Calculated properties

Formula	System	Method	Remark	Result
amorphous Si3N4 with 4.3 NH2 and 4.3 NH per nm²	etch step (*N)3Si(NH2) + HF(g) + NH3(g) → (*N)2SiF(NH2) + *NH + NH3(g) (HF breaking the Si-N back bond, with NH3 as the proton's relay), at the Si that starts bonded to N at 1.73, N at 1.73, N at 1.79 and N at 1.79 Å, whose 1.79 Å bond breaks, 1.16 nm² cell	HSE06-D3(BJ)//r²SCAN+rVV10	one patch of a glass that a learned potential made; one site of one small amorphous model; the surface is metastable, as it has a lower form	computed E_gap (thin slab, incl. surface states, before reaction) 4.34 eV; vacuum-aligned HOMO level of the starting slab -5.17 eV; E_LUMO (slab, before reaction, vs. vacuum) -0.83 eV
amorphous SiO2 with 1.4 free OH per nm²	etch step (*O)3SiF + H2O(g) → (*O)2SiF(OH) + *OH (H2O breaking the Si-O back bond), at the Si that starts bonded to F at 1.58, O at 1.62, O at 1.64 and O at 1.66 Å, whose 1.66 Å bond breaks, 1.45 nm² cell	r²SCAN+rVV10	one patch of a glass that a learned potential made; one site of one small amorphous model; the surface is metastable, as it has a lower form	computed E_gap (thin slab, incl. surface states, before reaction) 5.76 eV; computed Eg of the thin slab at the TS, surface states included 5.79 eV; computed HOMO–LUMO gap of the thin slab with the reaction products adsorbed, including surface states 5.92 eV
(111) surface of silicon with every outermost atom terminated by a single hydrogen atom	etch step (*Si)SiI3 → *SiI + SiI2(g) (SiI2 leaving), cell area 1.15 nm²	r²SCAN+rVV10	its k-points omit Γ, so the gap may be too wide	computed E_gap (thin slab, incl. surface states, before reaction) 1.43 eV; computed Eg of the thin slab at the TS, surface states included 1.20 eV; computed gap between the highest occupied and lowest unoccupied levels of the thin slab, surface states included, after the step and loss of any gaseous product 1.43 eV